Computed values

Q: What does HSE06@PBE give for tin magnesium oxide (SnMgO2) in P4mm, No. 99?
A: The theoretical band gap is 2.24 eV.